Simulation summary

Compound	Space group	Theory	Remark	Result
ZnGePSb	Cc	mTASK	doubtful	me* 0.19 m_0
InSeI	C2/m	vdW-DF3-opt1	doubtful: it relaxed to a cell whose proportions differ from the given one's by over 8%	directionally averaged hole effective mass (harmonic mean) 0.384 m_0